DFT results

Compound	Space group	Case	Theory	Remark	Mean electron mass [electron masses]
MoS2	-	2D slab, -0.5% uniaxial strain along the shortest lattice vector	non-SCC DFTB+LJ (tight binding)	-	0.59
alpha-GeSe	-	-	MS2	-	0.23
K4S4Sn	P-43m, cubic	-0.75% equibiaxial strain in (001)	RPBE	-	0.46
O6Pb2SnTi	Pmm2, orthorhombic	+1.5% equibiaxial strain in (100)	DFT (PBE)	-	0.58
Pb2HfTiO6	R3m	-	DFT (PBE)	-	1.14
AgAlO8Pt3	R3m, rhombohedral	+2% (0001) biaxial strain, out-of-plane dimension fixed	DFT (PBE)	doubtful	1.25
Be2BiI	P3m1	-	DFT-LDA	doubtful: the gap is so narrow that the bands may be inverted	0.25
CaO6Sc2Sn	R-3, rhombohedral	-	RPBE	-	0.73
ordered Hf0.5Zr0.5GeO4	C222, orthorhombic	fixed HfZrTi2O8 cell	r2SCAN meta-GGA	-	0.55
O4SiTi	P321, trigonal	-	DFT (PBE)	-	2.18
TiSiC2	P63mc	-	DFT (PBEsol)	-	0.36
F3N3Y4	C2, monoclinic	-	DFT (PBE)	-	0.58
PbSi4C5	R3m	-	GFN1-xTB (tight binding)	-	0.42
ordered CuIn0.5Ga0.5O2	P-3m1, trigonal	6 GPa	PW91	-	0.48
BaSrZr2O6	P4/mmm	+1.5% biaxial strain in the (001) plane	DFT (PBE)	-	0.50
In6SSe5	Cm, monoclinic	-	PBE+D3	-	0.08